## amorphous As27S39Se34
r2SCAN with HSE06's shift results
remark: a learned potential made the glass
refractive index at 1550 nm: 2.562